Formula; System; Method; Remark; Result
amorphous oxide with a metal composition of In:Ga:Zn = 1:2:1; "O atom (bonded to 2 Ga and 1 Zn; 3.63 Å from the defect) at interstitial H (charge -1; as a hydroxyl; nearest metals Ga at 2.4 Å, Ga at 2.5 Å, In at 3.1 Å, Ga at 3.3 Å and Ga at 3.3 Å)"; r2SCAN; "such values missed their lab check; a learned potential made the glass; metals trap two of the electrons, and in HSE06 such forms are almost never as stable as charge +1; includes a lasting rearrangement of the glass"; "quadrupole coupling C_Q of ¹⁷O 6.04 MHz; field-gradient asymmetry η 0.29"
amorphous GaZnO_x (Ga/Zn = 1/1); "O atom (bonded to 3 Ga; 3.16 Å from the defect) at an O vacancy (charge 0; the missing O was bonded to 2 Ga and 1 Zn; nearest metals Ga at 1.2 Å, Ga at 1.6 Å, Zn at 2.1 Å, Zn at 2.8 Å and Ga at 3.2 Å)"; LAK on r²SCAN geometries; "such values missed their lab check; a learned potential made the glass"; quadrupole coupling C_Q of ¹⁷O 5.29 MHz
amorphous In-Ga-Zn oxide (In:Ga:Zn = 3:1:2); "O atom (bonded to 3 In and 1 Zn; 3.89 Å from the defect) at interstitial H (charge -1; as H on metal; nearest metals Zn at 1.7 Å, In at 1.8 Å, In at 2.8 Å, In at 2.8 Å and Ga at 3.4 Å)"; r2SCAN; "such values missed their lab check; a learned potential made the glass; usually not the lowest form at this charge"; "quadrupole coupling C_Q of ¹⁷O -2.14 MHz; field-gradient asymmetry η 0.70"
amorphous InZnO_x (In/Zn = 2/1); "O atom (bonded to 3 In and 1 Zn; 3.02 Å from the defect) at an O vacancy with one H 3.7 Å away (charge -1; as H on metal; the missing O was bonded to 1 In and 2 Zn; the metals nearest to the vacant site are Zn at 1.7 Å, In at 1.8 Å, Zn at 1.8 Å, Zn at 3.0 Å and In at 3.4 Å)"; r2SCAN; "such values missed their lab check; a learned potential made the glass; it may ionize in a larger cell; metals trap two of the electrons, and in HSE06 such forms are almost never as stable as charge +1"; "quadrupole coupling C_Q of ¹⁷O 2.41 MHz; field-gradient asymmetry η 0.79"
amorphous oxide with a metal composition of In:Ga:Zn = 1:1:4; O atom (bonded to 1 Ga and 3 Zn at 1.88 to 2.40 Å), defect-free, quenched sample 5; r²SCAN with semicore states; "such values missed their lab check; a learned potential made the glass"; quadrupole coupling C_Q of ¹⁷O 3.69 MHz
amorphous oxide with a metal composition of In:Ga:Zn = 1:3:6; "O atom (bonded to 1 Ga and 3 Zn; 3.85 Å from the defect) at an O vacancy (charge +2; the missing O was bonded to 1 Ga and 2 Zn; nearest metals Zn at 2.3 Å, Zn at 2.4 Å, Zn at 2.9 Å, Ga at 3.0 Å and Ga at 3.1 Å)"; LAK on r²SCAN geometries; "such values missed their lab check; a learned potential made the glass; includes a lasting rearrangement of the glass"; quadrupole coupling C_Q of ¹⁷O -2.66 MHz
amorphous oxide with a metal composition of In:Ga:Zn = 1:1:2; "O atom (bonded to 1 Ga and 3 Zn; 3.41 Å from the defect) at interstitial H (charge -1; as a hydroxyl; nearest metals Zn at 2.5 Å, Ga at 2.5 Å, Zn at 2.6 Å, Ga at 2.7 Å and Zn at 2.8 Å)"; r2SCAN; "such values missed their lab check; a learned potential made the glass; metals trap two of the electrons, and in HSE06 such forms are almost never as stable as charge +1; includes a lasting rearrangement of the glass"; "quadrupole coupling C_Q of ¹⁷O 3.00 MHz; field-gradient asymmetry η 0.81"
amorphous oxide with a metal composition of In:Ga:Zn = 1:4:1; "O atom (bonded to 1 In, 2 Ga and 1 Zn; 2.93 Å from the defect) at an O vacancy (charge 0; the missing O was bonded to 1 In, 1 Ga and 1 Zn; nearest metals Ga at 1.5 Å, In at 1.6 Å, Zn at 2.2 Å, Ga at 3.3 Å and Ga at 3.6 Å)"; HSE06 on r²SCAN geometries; "such values missed their lab check; a learned potential made the glass"; quadrupole coupling C_Q of ¹⁷O 3.74 MHz
amorphous InGaO_x (In/Ga = 2/1); "O atom (bonded to 2 In and 1 Ga; 2.89 Å from the defect) at an O vacancy holding one H (charge +1; as H on metal; the missing O was bonded to 1 In and 2 Ga; nearest metals Ga at 1.8 Å, Ga at 2.0 Å, In at 2.6 Å, In at 3.3 Å and In at 3.3 Å)"; r2SCAN; "such values missed their lab check; a learned potential made the glass"; "quadrupole coupling C_Q of ¹⁷O 3.57 MHz; field-gradient asymmetry η 0.12"
amorphous InZnO_x (In/Zn = 5/1); "O atom (bonded to 3 In; 3.27 Å from the defect) at interstitial H (charge +1; as a hydroxyl; nearest metals In at 2.4 Å, In at 2.6 Å, Zn at 2.8 Å, In at 2.8 Å and In at 2.8 Å)"; HSE06 on r²SCAN geometries; "such values missed their lab check; a learned potential made the glass"; quadrupole coupling C_Q of ¹⁷O 4.44 MHz
amorphous oxide with a metal composition of In:Ga:Zn = 2:1:3; "O atom (bonded to 1 In, 1 Ga and 2 Zn; 3.45 Å from the defect) at an O vacancy (charge +2; the missing O was bonded to 2 In and 1 Zn; nearest metals Zn at 2.3 Å, In at 2.3 Å, In at 2.8 Å, In at 3.1 Å and In at 3.2 Å)"; HSE06 on r²SCAN geometries; "such values missed their lab check; a learned potential made the glass"; quadrupole coupling C_Q of ¹⁷O 2.01 MHz
amorphous In-Zn oxide (In:Zn = 1:5); "O atom (bonded to 2 In and 2 Zn; 2.83 Å from the defect) at an O vacancy holding one H (charge +1; as H on metal; the missing O was bonded to 1 In and 3 Zn; nearest metals Zn at 2.1 Å, Zn at 2.2 Å, Zn at 2.4 Å, In at 2.4 Å and Zn at 3.1 Å)"; HSE06 on r²SCAN geometries; "such values missed their lab check; a learned potential made the glass"; quadrupole coupling C_Q of ¹⁷O 1.67 MHz
In2O3 in the amorphous state; "O atom (bonded to 3 In; 3.07 Å from the defect) at an O vacancy with one H 2.6 Å away (charge -1; as H on metal; the missing O was bonded to 4 In; the metals nearest to the vacant site are In at 1.8 Å, In at 2.1 Å, In at 2.3 Å, In at 3.0 Å and In at 3.9 Å)"; LAK on r²SCAN geometries; "such values missed their lab check; a learned potential made the glass; it may ionize in a larger cell; metals trap two of the electrons, and in HSE06 such forms are almost never as stable as charge +1"; quadrupole coupling C_Q of ¹⁷O 4.73 MHz
amorphous oxide with a metal composition of In:Ga:Zn = 5:1:3; "O atom (bonded to 4 In; to 3 In and 1 Zn without the defect; 4.00 Å from the defect) at an O vacancy (charge +2; the missing O was bonded to 2 In and 2 Zn; nearest metals In at 2.1 Å, Zn at 2.4 Å, In at 2.6 Å, Zn at 2.8 Å and Zn at 2.8 Å)"; HSE06 on r²SCAN geometries; "such values missed their lab check; a learned potential made the glass; includes a lasting rearrangement of the glass; the sign means little, as η is near 1"; quadrupole coupling C_Q of ¹⁷O 2.69 MHz
amorphous GaZnO_x (Ga/Zn = 5/1); O atom (bonded to 3 Ga at 1.81 to 2.04 Å), defect-free, quenched sample 8; r²SCAN with semicore states; "such values missed their lab check; a learned potential made the glass"; quadrupole coupling C_Q of ¹⁷O 5.49 MHz
amorphous InGaO_x (In/Ga = 3/1); O atom (bonded to 3 In at 2.06 to 2.19 Å), defect-free, quenched sample 6; r²SCAN with semicore states; "such values missed their lab check; a learned potential made the glass"; quadrupole coupling C_Q of ¹⁷O 5.20 MHz
amorphous In-Zn oxide (In:Zn = 1:1); O atom (bonded to 3 In at 2.08 to 2.16 Å), defect-free, quenched sample 7; LAK on r²SCAN geometries; "such values missed their lab check; a learned potential made the glass"; quadrupole coupling C_Q of ¹⁷O 3.90 MHz
amorphous oxide with a metal composition of In:Ga:Zn = 3:2:1; "O atom (bonded to 2 In and 1 Ga; 2.77 Å from the defect) at interstitial H (charge -1; as a hydroxyl; nearest metals Ga at 2.3 Å, Ga at 2.6 Å, Zn at 2.6 Å, Ga at 2.7 Å and In at 2.9 Å)"; r2SCAN; "such values missed their lab check; a learned potential made the glass; it may ionize in a larger cell; metals trap two of the electrons, and in HSE06 such forms are almost never as stable as charge +1"; "quadrupole coupling C_Q of ¹⁷O 4.83 MHz; field-gradient asymmetry η 0.38"
amorphous GaZnO_x (Ga/Zn = 2/1); "O atom (bonded to 1 Ga and 2 Zn; 3.47 Å from the defect) at interstitial H (charge -1; as H on metal; nearest metals Ga at 1.6 Å, Ga at 3.3 Å, Ga at 3.4 Å, Ga at 3.5 Å and Ga at 3.5 Å)"; LAK on r²SCAN geometries; "such values missed their lab check; a learned potential made the glass; usually not the lowest form at this charge"; quadrupole coupling C_Q of ¹⁷O 4.91 MHz
amorphous oxide with a metal composition of In:Ga:Zn = 4:1:1; O atom (bonded to 2 In, 1 Ga and 1 Zn at 1.82 to 2.30 Å), defect-free, quenched sample 6; r²SCAN with semicore states; "such values missed their lab check; a learned potential made the glass"; quadrupole coupling C_Q of ¹⁷O -1.86 MHz
amorphous InZnO_x (In/Zn = 1/2); "O atom (bonded to 2 In and 2 Zn; 2.81 Å from the defect) at an O vacancy holding one H (charge +1; as H on metal; the missing O was bonded to 2 In and 2 Zn; nearest metals Zn at 2.0 Å, In at 2.1 Å, Zn at 2.1 Å, In at 2.5 Å and Zn at 2.9 Å)"; r2SCAN; "such values missed their lab check; a learned potential made the glass"; "quadrupole coupling C_Q of ¹⁷O -2.48 MHz; field-gradient asymmetry η 0.42"
amorphous oxide with a metal composition of In:Ga:Zn = 2:3:1; "O atom (bonded to 1 In and 2 Zn; 3.13 Å from the defect) at interstitial H (charge -1; as a hydroxyl; nearest metals Ga at 2.3 Å, In at 2.7 Å, In at 2.8 Å, In at 3.1 Å and Ga at 3.2 Å)"; LAK on r²SCAN geometries; "such values missed their lab check; a learned potential made the glass; it may ionize in a larger cell; metals trap two of the electrons, and in HSE06 such forms are almost never as stable as charge +1"; quadrupole coupling C_Q of ¹⁷O 3.91 MHz
amorphous oxide with a metal composition of In:Ga:Zn = 2:1:2; "O atom (bonded to 2 In and 2 Zn; 2.66 Å from the defect) at an O vacancy holding one H (charge +1; as H on metal; the missing O was bonded to 2 In and 1 Zn; nearest metals In at 2.1 Å, Zn at 2.5 Å, Zn at 2.6 Å, In at 2.7 Å and Zn at 3.2 Å)"; r2SCAN; "such values missed their lab check; a learned potential made the glass"; "quadrupole coupling C_Q of ¹⁷O 2.73 MHz; field-gradient asymmetry η 0.72"
low-density amorphous InGaZnO4 (5.53 g/cm³); "O atom (bonded to 2 Ga and 1 Zn; 3.30 Å from the defect) at an O vacancy (charge 0; the missing O was bonded to 2 In and 2 Ga; nearest metals Ga at 1.8 Å, In at 1.9 Å, Ga at 2.4 Å, In at 2.6 Å and Ga at 3.4 Å)"; HSE06 on r²SCAN geometries; "such values missed their lab check; a learned potential made the glass"; quadrupole coupling C_Q of ¹⁷O 4.76 MHz